Crystal & Space group & Method & Average of the 8 shortest interatomic distances from the Nb site [angstrom] \\
\hline
Ta$_{10}$NbV & C2/m & DFT-r2SCAN & 2.819 \\